First-principles data

| Compound | Symmetry | System | Method | Remark | Result |
|---|---|---|---|---|---|
| monoclinic HfO2 | P21/c | Mn on Hf's site, in its lowest form at each charge | DFT (r2SCAN) | the supercell may bias an open shell's anisotropy; not checked against measurements | lowest eigenvalue of the elastic dipole tensor in charge state 0 (positive for lattice expansion) -16.4 eV; median of the three elastic dipole tensor eigenvalues for the defect with charge 0 (positive when the crystal tends to expand) -6.1 eV; largest eigenvalue of the defect force-dipole tensor at charge 0 (positive when the defect expands the lattice) -0.9 eV |
| 4H-carborundum | - | Cr replacing Si, ground-state configuration in each charge state | hybrid DFT (HSE06) | not checked against measurements | algebraically smallest eigenvalue of Pij, the elastic dipole tensor, in the +1 charge state with EF at the valence-band edge (positive if the crystal expands) -1.6 eV; elastic dipole P_mid (intermediate eigenvalue, positive for outward expansion of the crystal), charge +1, EF = VBM 2.5 eV; largest eigenvalue of the defect force-dipole tensor at charge +1, with the Fermi level at the valence band edge (positive when the defect expands the lattice) 3.7 eV |
| 2H-aluminium nitride | - | complex formed by Li replacing Al and B replacing Al, ground-state configuration in each charge state | DD-r2SCAN | not checked against measurements | algebraically smallest eigenvalue of Pij, the elastic dipole tensor, in the -2 charge state with EF at the valence-band edge (positive if the crystal expands) -22.0 eV; elastic dipole P_mid (intermediate eigenvalue, positive for outward expansion of the crystal), charge -2, EF = VBM -1.7 eV; largest eigenvalue of the defect force-dipole tensor at charge -2, with the Fermi level at the valence band edge (positive when the defect expands the lattice) 2.4 eV |